{"compound": "4H-SiC", "system": "defect pair of carbon on the silicon site and scandium replacing silicon, 4H polytype, charge 0, spin 1/2, on the hexagonal site of Si and the quasi-cubic site of Si, about Cs symmetry, nucleus: Sc with 4 C at 2.10 to 2.23 Å, part of the defect, 3.0 Å from the atom with the most spin", "method": "r2SCAN on HSE06 geometries", "integrated spin magnetization in the atom's Voronoi volume [electrons]": 0.008}
{"compound": "polar orthorhombic HfO₂", "space_group": "Pca2₁, no. 29", "system": "strontium replacing hafnium, charge -1, spin 1/2, about C1 symmetry, nucleus: Hf with 7 O at 2.02 to 2.24 Å, 2.08 Å from the atom with the most spin", "method": "DD-PBE0 on HSE06 geometries", "remark": "this charge is never the stable one; the electron may be partly the host's own", "integrated spin magnetization in the atom's Voronoi volume [electrons]": -0.013}